DFT results

| Compound | Space group | System | Theory | Remark | Result |
|---|---|---|---|---|---|
| Al2O3 on In3GaZn2O8 (both amorphous) | - | Ga atom (bonded to 5 O at 1.84 to 2.11 Å; 3.0 Å from the defect's centre; at the interface) at an O vacancy with added N (charge +3; spin moment 2 μB; 1.1 Å into the amorphous In3GaZn2O8 from the interface) in a stack | PBEsol ΔSCF on HSE06 geometries | atoms' shifts narrowly missed their lab check; one small model of the interface; the mean of any spin-split line; includes a wider rearrangement of the stack; atoms move off their sites | XPS binding-energy shift of Ga 2p from the same atom's defect-free value 0.69 eV |
| Ga-Zn-O in the amorphous phase (Ga:Zn at. ratio 1:1) | - | Ga atom (with a share of the trapped electrons; neighbours O at 1.86, 1.87 and 1.89 Å; H at 1.53 Å; nearest metal Zn at 2.90 Å; 1.53 Å from the defect) at an O vacancy with one H 3.9 Å away (charge -1; as H on metal; the missing O was bonded to 3 Ga; the metals nearest to the vacant site are Ga at 1.3 Å, Ga at 1.5 Å, Zn at 1.8 Å, Zn at 3.2 Å and Zn at 3.3 Å) | HSE06 ΔSCF on r2SCAN geometries | not checked against measurements; a learned potential made the glass; metals trap two of the electrons; without the cell's charged background, about 0.2 eV higher per unit of positive charge | Ga 2p core-level shift (CLS) from the mean Ga binding energy in the pristine film -0.36 eV |
| amorphous mixed oxide of indium, gallium and zinc in the atomic proportions 1:3:6 | - | nearest metal to an H on metal at an O vacancy holding two H (charge 0) | LAK ΔSCF on r2SCAN geometries | not checked against measurements; a learned potential made the glass; some sites include a lasting rearrangement of the glass | ΔEB(Ga 2p) relative to the Ga average in the defect-free film (mean of 7 sites where the atom is Ga) 0.14 eV; Ga 2p BE shift vs. the defect-free film's Ga mean (lowest of 7 Ga sites) -0.25 eV; highest gallium 2p binding-energy shift among the 7 sites occupied by gallium, with that element's mean in the defect-free film taken as zero 0.55 eV; 1σ spread of the Ga 2p core-level binding-energy shift over 7 sites where that atom is Ga 0.27 eV |
| SiO2 on polar GaN surfaces | - | Ga atom (bonded to 2 O at 1.83 to 2.06 Å and 2 N at 1.90 Å; 2.0 Å from the defect's centre; 0.8 Å into the GaN from the interface at the Ga face (0001) of GaN) at an N vacancy (charge +3; 1.3 Å into the GaN from the interface at the Ga face (0001) of GaN) in a stack | r2SCAN ΔSCF on HSE06 geometries | atoms' shifts narrowly missed their lab check; one small model of the interface; includes a wider rearrangement of the stack; atoms move off their sites; not converged with the cell's size | XPS binding-energy shift of Ga 2p from the same atom's defect-free value 2.07 eV |
| amorphous mixed oxide of indium, gallium and zinc in the atomic proportions 3:1:1 | - | Ga atom (with a share of the trapped electrons; neighbours O at 1.89, 1.91 and 1.95 Å; nearest metal In at 2.66 Å; 1.62 Å from the defect) at an O vacancy holding one H (charge -1; as H on metal; the missing O was bonded to 3 In and 1 Ga; nearest metals Ga at 1.6 Å, In at 1.8 Å, In at 2.3 Å, In at 2.7 Å and In at 3.4 Å) | LAK ΔSCF on r2SCAN geometries | not checked against measurements; a learned potential made the glass; metals trap two of the electrons, and in HSE06 such forms are almost never as stable as charge +1; without the cell's charged background, about 0.2 eV higher per unit of positive charge | Ga 2p core-level shift (CLS) from the mean Ga binding energy in the pristine film -0.28 eV |
| Ga-Zn-O in the amorphous phase (Ga:Zn at. ratio 2:1) | - | Ga atom (with a share of the trapped electrons; neighbours O at 1.85, 1.88 and 1.97 Å; nearest metal Ga at 2.65 Å; 1.42 Å from the defect) at an O vacancy (charge 0; the missing O was bonded to 2 Ga and 1 Zn; nearest metals Ga at 1.4 Å, Ga at 1.5 Å, Zn at 2.1 Å, Zn at 3.1 Å and Ga at 3.1 Å) | r2SCAN ΔSCF | not checked against measurements; a learned potential made the glass | Ga 2p core-level shift (CLS) from the mean Ga binding energy in the pristine film -0.40 eV |
| beta-Ga2O3 | #12 | Sn dopant on a Ga site paired with a H interstitial defect, charge 0, on the Ga site with 6 O at 1.94 to 2.07 Å, atom: Ga with 1 H at 1.70 Å and 4 O at 1.88 to 1.90 Å, 1.7 Å from the defect | PBEsol ΔSCF on r2SCAN geometries | such values missed their lab check, which had only other elements | Ga 2p binding energy shift with respect to the corresponding site in the pristine bulk -0.50 eV; Ga 2p BE shift referenced to the mean over Ga sites in the pristine host -0.43 eV |
| amorphous mixed oxide of indium, gallium and zinc in the atomic proportions 1:2:1 | - | Ga atom (with a share of the trapped electrons; neighbours O at 1.89, 1.92 and 2.00 Å; nearest metal In at 2.75 Å; 1.61 Å from the defect) at an O vacancy with one H 2.3 Å away (charge -1; as H on metal; the missing O was bonded to 1 In, 2 Ga and 1 Zn; the metals nearest to the vacant site are Ga at 1.6 Å, In at 1.7 Å, Ga at 2.5 Å, Zn at 2.6 Å and In at 3.7 Å) | LAK ΔSCF on r2SCAN geometries | not checked against measurements; a learned potential made the glass; metals trap two of the electrons, and in HSE06 such forms are almost never as stable as charge +1; without the cell's charged background, about 0.2 eV higher per unit of positive charge | Ga 2p core-level shift (CLS) from the mean Ga binding energy in the pristine film -0.91 eV |